Computed values

beta-Ga₂O₃, Al_Ga-Fe_Ga, charge 0, spin 5/2, on the Ga site with 6 O at a mean 2.00 Å and the Ga site with 6 O at a mean 2.00 Å, about C1 symmetry, nucleus: Fe with 6 O at 1.96 to 2.14 Å, part of the defect and with the most spin by HSE (remark: transition-metal guests' couplings missed their lab check; the orbital term is left out, and may be large) → isotropic ⁵⁷Fe hyperfine coupling constant A_iso -20.7 MHz, axial component T of the ⁵⁷Fe hyperfine tensor (A∥ = a_iso + 2T) 0.09 MHz